Calculated properties

Crystal	Symmetry	Case	Functional	Remark	Result	experimental value
ZnCuSb2	Amm2	-	DFT (LDA)	-	density of states within about 0.2 eV of the Fermi level 0.322 states/eV per atom; mean Fermi velocity 9.742 10⁵ m/s	-
ErMnIr4	F-43m	-	BLYP+U	not the ground state	density of states within about 0.2 eV of the Fermi level 2.646 states/eV per atom; spin polarisation near the Fermi level -67.81 %; largest spin moment on one atom 4.005 μB	-
TiSi4C5	I-4	+1.2% biaxial strain in the (001) plane	DFT (PBEsol)	-	volume 11.0 Å³/atom	-
ZrSn2O6	P-31m	-	vdW-DF3-opt1	doubtful	hole mass (harmonic mean over directions) 1.236 m_e	-
In3Al2GaP6	C2/m	-	DFT (r2SCAN)	-	density of states within about 0.4 eV of the Fermi level 0.428 states/eV per atom; highest zone-centre vibration of the computed cell 286.0 cm⁻¹; energy of mixing from InAlP2 and InGaP2 in the R-3m structure 1.087 meV/atom	-
CaTlSCl	R3m	-	DSH	-	calculated band gap 4.00 eV	-
KNa2Sb	Fm-3m	+1.6% biaxial strain in the (001) plane, other dimensions held	GW (G₀W₀@PBE)	-	calculated band gap 1.41 eV	KNa2Sb (cubic, Fm-3m): band gap = 1.0 eV (p-type photocathode)
ZrAuIn	P63/mmc	-	r2SCAN+rVV10	-	volume 20.2 Å³/atom	-
CsC2O2	C2/m	-	DD-RSH-CAM	-	calculated smallest direct gap 6.325 eV	-
Mg6SeTe5	R3	+3% biaxial strain in the (10-10) plane, other dimensions held	hybrid DFT (HSE06)	without LO-TO splitting	highest zone-center phonon frequency 257 cm-1	-
Sc2Se3	R-3	-	PET-OMAD-S (machine-learned potential)	-	elastic constant C44 32.74 GPa; Poisson's ratio (Hill average) 0.213; longitudinal speed of sound in a polycrystal 4.384 km/s; transverse speed of sound in a polycrystal 2.648 km/s; elastic Debye temperature 303.1 K	-
BaIr2Co	R3m	-	DFT (PBEsol)	-	formation energy 0.02 eV/atom	-
Ca2VI6	P-31m	-	PET-OMat-S+D3(BJ) (machine-learned potential)	-	formation energy -1.52 eV/atom	-
alpha-AuO2F6	-	at 2 GPa	r2SCAN+D3(BJ)	without LO-TO splitting	highest zone-center phonon frequency 1823 cm-1	-
SnHg2ZnTe4	R3m	-	DFT (r2SCAN)	-	formation energy -0.20 eV/atom	-
Al4CN2O	I-42m	at 12 GPa	optB88-vdW	-	volume 10.5 Å³/atom	-
Ag2CdPbSe2Te2	Fmm2	-	DFT (r2SCAN)	-	formation energy -0.27 eV/atom	-
NaScBi2O6	R3	+3% biaxial strain in the (0001) plane	r2SCAN+D3(BJ)	doubtful	static dielectric constant 24.6	-
TaMoAs2	Imm2	-	DFT (r2SCAN)	-	lattice constant a 3.375 Å; lattice constant b 3.428 Å; lattice constant c 11.58 Å; density 10.57 g/cm³; mean distance to the nearest neighbour 2.578 Å; shortest distance from As to its first shell of neighbours 2.568 Å	-
ZrTaFeAl3	R3m	-	DFT (r2SCAN)	-	net magnetic moment 0.44 μB/atom	-
CaMnBr6	C2	-	r2SCAN+rVV10	-	volume 30.2 Å³/atom	-
hexagonal Mn3Ge	P63/mmc	-1.2% biaxial strain in the (11-20) plane	DFT (PBEsol)	-	net magnetic moment 1.07 μB/atom	unstrained Mn3Ge (D0_22, I4/mmm): saturation moment per atom = 0.23 μB (298 K, composition Mn3.4Ge)
MoRuNi2	I-4m2	-	DFT (PBEsol)	-	elastic Debye temperature 470.4 K	-
GdIr2Ga2	I4/mmm	+1% uniaxial strain along [001]	PET-OMat-S (machine-learned potential)	without LO-TO splitting	highest zone-center phonon frequency 256 cm-1	-
Mg2LaNbO6	R3	-	WC	doubtful	mean electron effective mass 2.37 m_e	-
YZrBi	I4/mmm	on the lattice of ScZrBi	r2SCAN+SOC	-	density of states within about 0.2 eV of the Fermi level 0.854 states/eV per atom	-
SrAg2Sn3	P6/mmm	-	DFT (r2SCAN)	-	lowest optical phonon at the zone centre (negative if imaginary) 17.47 cm⁻¹	-
Sb3Al2N5	I-4m2	-	DFT (r2SCAN)	-	density of states within about 0.2 eV of the Fermi level 0.216 states/eV per atom	-
K4SiCN4	C2/m	-	mBEEF	-	volume 20.7 Å³/atom	-
Hf2ZnN	R-3m	-	DFT (r2SCAN)	-	volume 15.4 Å³/atom	-
In2AlGa3Sb6	P1	-	DFT (PBEsol)	-	lowest optical phonon at the zone centre (negative if imaginary) 37.26 cm⁻¹	-
ZrTi2S2Se4	C2	-	HISS	-	calculated smallest direct gap 1.542 eV	-